First-principles data

With r²SCAN, we obtain for a dangling bond on an N atom bonded to three Ga, near the Al₂O₃–Al₀.₂₅Ga₀.₇₅N(0001) interface (1.2 Å into the Al0.25Ga0.75N from interface 2, the N face, (000-1), of Al0.25Ga0.75N against Al2O3) (remark: one site in one model; shallow levels aren't counted) a preferred charge state in the p-type limit (Fermi level at the Al₀.₂₅Ga₀.₇₅N VBM) of 0.00 e and an equilibrium charge state with EF at the conduction band edge of Al₀.₂₅Ga₀.₇₅N of -1 e.
With TASK, we obtain for an N vacancy near the Si₃N₄/polar-Al₀.₂₅Ga₀.₇₅N interfaces (0.8 Å into the Al0.25Ga0.75N from interface 2, the N face, (000-1), of Al0.25Ga0.75N against Si3N4, at a site bonded to 3 Ga + 1 Si) (remark: one site in one model; shallow levels aren't counted) a preferred charge state in the p-type limit (Fermi level at the Al₀.₂₅Ga₀.₇₅N VBM) of 3 e and an equilibrium charge state with EF at the conduction band edge of Al₀.₂₅Ga₀.₇₅N of -1 e.